Simulation summary

vacancy-ordered double perovskite Rb₂WCl₆, (111) surface plane, film thickness 22.7 Å / DFT-PBEsol / electronic density of states near the Fermi level (within about 0.2 eV): 1.181 states/eV per atom
Mg₃PAs (#6), Ag_Mg center (site 2 of 3), 1 of 18 replaced / DFT-PBE (remark: doubtful: it includes the strain energy of another functional's geometry) / substitution energy: 1.62 eV